DFT results

Be2(BO3)F (No. 167)
functional: r2SCAN with spin–orbit coupling
valence spin splitting: 0.00 meV
valence spin splitting coefficient α: 0.00 eV Å
conduction spin splitting: 0.00 meV
conduction spin splitting coefficient α: 0.00 eV Å

Sr3Si2As4 (No. 15)
functional: r2SCAN with spin–orbit coupling
valence spin splitting: 0.00 meV
valence spin splitting coefficient α: 0.00 eV Å
conduction spin splitting: 0.00 meV
conduction spin splitting coefficient α: 0.00 eV Å

Cu2ZnZrS4 (No. 121)
functional: r2SCAN with spin–orbit coupling
valence spin splitting: 0.00 meV
conduction spin splitting: 0.00 meV

AuSH (No. 39)
functional: r2SCAN with spin–orbit coupling
valence spin splitting: 0.00 meV
valence spin splitting coefficient α: 0.13 eV Å
conduction spin splitting: 150 meV
conduction spin splitting coefficient α: 1.2 eV Å

SrBr2·6H2O (No. 150)
functional: r2SCAN with spin–orbit coupling
valence spin splitting: 2 meV
conduction spin splitting: 0.00 meV

CdGa2Cl4 (No. 55)
functional: r2SCAN with spin–orbit coupling
valence spin splitting: 0.00 meV
valence spin splitting coefficient α: 0.00 eV Å
conduction spin splitting: 0.00 meV
conduction spin splitting coefficient α: 0.00 eV Å

Sr3Mg2Cu2Sb4 (No. 164)
functional: r2SCAN with spin–orbit coupling
valence spin splitting: 0.00 meV
valence spin splitting coefficient α: 0.00 eV Å
conduction spin splitting: 0.00 meV
conduction spin splitting coefficient α: 0.00 eV Å

Cs2KRh(CN)6 (No. 14)
functional: r2SCAN with spin–orbit coupling
valence spin splitting: 0.00 meV
valence spin splitting coefficient α: 0.00 eV Å
conduction spin splitting: 0.00 meV
conduction spin splitting coefficient α: 0.00 eV Å